crystal; space group; method; volume [Å³/atom]
BaGa2GeO6; R-3, No. 148; GGA-PBEsol; 14